Co3Cu2 (space group Immm), -0.8% uniaxial strain along [100] by LDA => net magnetic moment 0.86 μB/atom
AuFeMn<sub>2</sub>O<sub>6</sub> (space group R3, #146) by PBE => net magnetic moment 0.10 μB/atom
Mn3V2O8 (space group Cmce) by r²SCAN => net magnetic moment 0.38 μB/atom
α-iron(II) sulphate (space group Cmcm, #63), +2.4% uniaxial strain along [100] by PBE+U => net magnetic moment 0.67 μB/atom
VNO<sub>5</sub> (space group P4/n, #85) by r²SCAN => net magnetic moment 0.00 μB/atom
Ba2TiMnSb4 (space group I-4m2) by PBEsol (remark: doubtful) => net magnetic moment 0.38 μB/atom
Ca2MgOsO6 (space group Fm-3m), on the lattice of Sr2MgOsO6 by PBEsol => net magnetic moment 0.17 μB/atom
LiNiO2 (space group P4/mmm) by r²SCAN => net magnetic moment 0.39 μB/atom